DFT results

crystal; space group; system; functional; remark; formation energy [eV]
TaMn3; P3m1; neutral Ta-on-Mn antisite (site 3 of 5), 36-atom cell, Ta-rich; DFT (PBEsol); "not the ground state; doubtful"; 0.92
TiSn3S7Se; R3m; neutral Se interstitial, 24-atom cell, from the pure elements; DFT (PBEsol); -; 0.67
Hg2SiTe4; I-42m; neutral Hg-on-Si antisite, 35-atom cell, from the pure elements; DFT (PBEsol); -; 1.03
PuRh3; Pm-3m; neutral Pu-on-Rh antisite, 32-atom cell, Pu-rich; DFT-LDA; doubtful: the cells may be in different spin or electronic states, so their differences needn't come from the stated change; -7.01
La₇Ir₃; P6₃mc; Hᵢ⁰ center, La-rich environment, 40 atoms per supercell; r2SCAN+SOC; doubtful: it includes the strain energy of another functional's geometry; -0.90
In₅N₂P₃; Cm; V_P⁰ center (site 3 of 3), 30-site supercell, all Δμ = 0 relative to the elemental phases; DFT (r2SCAN); -; 2.16
Sb4Se3; R-3m; neutral Sb vacancy (3-fold site), 28-atom cell, Sb-rich; PET-OMat-S+D3(BJ) (machine-learned potential); -; 1.37
Nb₂WAlC₂; P3m1; V_Nb⁰ center (site 4 of 4), 48-site supercell, all Δμ = 0 relative to the elemental phases; TM; doubtful: it includes the strain energy of another functional's geometry; 4.74
NbMoS₂Se₂; Imm2; V_Nb⁰ center (next to 4 S and 2 Se), 24-site supercell, all Δμ = 0 relative to the elemental phases; DFT-LDA; doubtful: it includes the strain energy of another functional's geometry; 5.34
GaAl6As7; I-4m2; neutral Al-on-As antisite (site 1 of 4), 28-atom cell, from the pure elements; DFT (r2SCAN); -; 3.42
Sc2V2Ge2N; I4/mmm; neutral Sc vacancy, 35-atom cell, from the pure elements; DFT (r2SCAN); -; 3.06
ordered Ge₀.₅Si₀.₅O₂; P2₁/c; V_O⁰ center (next to 1 Ge and 2 Si), 36-site supercell, all Δμ = 0 relative to the elemental phases; DFT (r2SCAN); -; 5.75
CrRu2Co; P4/mmm; neutral Co vacancy, 32-atom cell, from the pure elements; SevenNet-0 (machine-learned potential); doubtful: it relaxed to a cell whose proportions differ from the given one's by over 8%; 1.30
YAlCO; R3̄m; Al_Y⁰ center (next to 6 O), 32-site supercell, all Δμ = 0 relative to the elemental phases; DFT (PBEsol); -; 2.48
Hf₃Fe₂In; P4/mmm; Hfᵢ⁰ center, 24-site supercell, all Δμ = 0 relative to the elemental phases; DFT (r2SCAN); doubtful: it includes the strain energy of another functional's geometry; 7.57
TiV₇; R3̄m; v_V⁰ center (next to 1 Ti and 13 V), Ti-rich environment, 32 atoms per supercell; hybrid DFT (HSE06); doubtful: it includes the strain energy of another functional's geometry; 1.73
Ni₄CuIn; F4̄3m; V_In⁰ center, 24-site supercell, all Δμ = 0 relative to the elemental phases; DFT (r2SCAN); "not the ground state; doubtful"; 2.88
ordered Mg₀.₅Hg₀.₅S; I4̄2d; Sᵢ⁰ center, 40-site supercell, all Δμ = 0 relative to the elemental phases; r2SCAN+D3(BJ); -; 1.04
RuCu₅; C2/m; Cᵢ⁰ center, Ru-rich environment, 30 atoms per supercell; vdW-DF3-opt1; doubtful: it includes the strain energy of another functional's geometry; 1.34
ZrCuSn; P6₃mc; V_Cu⁰ center, 36-site supercell, all Δμ = 0 relative to the elemental phases; r2SCAN+SOC; -; 0.35
MnFe₂Al; F4̄3m; V_Mn⁰ center, 32-site supercell, all Δμ = 0 relative to the elemental phases; DFT (PBEsol); doubtful; 1.01
SrCrNiP₂; I4̄m2; Cᵢ⁰ center, 25-site supercell, all Δμ = 0 relative to the elemental phases; DFT-LDA; doubtful: it includes the strain energy of another functional's geometry; 1.15
Pt₂Ni₂GeSi; P4mm; Ni_Pt⁰ center (next to 1 Ge, 4 Ni, 4 Pt and 4 Si), 24-site supercell, all Δμ = 0 relative to the elemental phases; hybrid DFT (HSE06); doubtful: it includes the strain energy of another functional's geometry; 0.80
Mg₂Sc₂Au₂AgZn; P4̄m2; V_Au⁰ center (site 2 of 2), 32-site supercell, all Δμ = 0 relative to the elemental phases; PET-MAD-S 1.6 (machine-learned potential); -; 2.09
Pt₁₃Ag₃; P6̄m2; V_Ag⁰ center (site 1 of 2), Pt-rich environment, 48 atoms per supercell; PET-OMAD-S (machine-learned potential); -; 1.20
HfZrSbAs; P3̄m1; Sbᵢ⁰ center, 32-site supercell, all Δμ = 0 relative to the elemental phases; hybrid DFT (HSE06); doubtful: it includes the strain energy of another functional's geometry; 4.68
In6GaN2As5; R3m; neutral As vacancy (site 2 of 5), 42-atom cell, from the pure elements; hybrid DFT (HSE06); doubtful: it includes the strain energy of another functional's geometry; 1.79
In2BNP2; P3m1; neutral In-on-P antisite (4-fold site), 24-atom cell, from the pure elements; DFT (PBEsol); -; 1.06
Mg2Hg2ZnS5; Cm; neutral Hg-on-S antisite (next to 1 Hg and 3 Mg), 30-atom cell, from the pure elements; SCAN+rVV10; doubtful: the cell isn't fully relaxed; 3.75
PtSe₂Br₂; -; V_Se⁰ center in a sheet, 20-site supercell, all Δμ = 0 relative to the elemental phases; MACE-MPA-0+D3(BJ) (machine-learned potential); -; 2.12
TaSn₂S₄Se₂; P3̄m1; Snᵢ⁰ center, 36-site supercell, all Δμ = 0 relative to the elemental phases; r2SCAN+D3(BJ); -; 0.72
SnGe₅; Pmm2; Ge_Sn⁰ center, Sn-rich environment, 24 atoms per supercell; hybrid DFT (HSE06); doubtful: it includes the strain energy of another functional's geometry; -0.19